DFT results

We ran r2SCAN+rVV10 on trigonal lithium rhodium selenide LiRhSe2 in #164 (plane: (0 0 1), along: 1 0 0) and found that its theoretical shear strength is 3.5 GPa and its γ at τ_max is 20 %.